Calculated properties

formula; symmetry; method; formation enthalpy [eV/atom]
La5KS8; I-4; SevenNet-l3i5 (machine-learned potential); -2.12
TiCuGa2; Cmcm; HSE06; -0.28
Zn3CdGe4As6Sb2; P1; PBEsol; -0.05
Ba2CdO3; I4/mmm; vdW-DF-C09; -2.39
Mg3STe2; Imm2; PET-OMat-S (machine-learned potential); -1.03
FeCoSe; P-3m1; r2SCAN+D3(BJ); -0.10
NiRhCu6; P4/mmm; PET-OMat-S (machine-learned potential); 0.03
SrAgBi; P-6m2; PET-MAD-S 1.6 (machine-learned potential); -0.68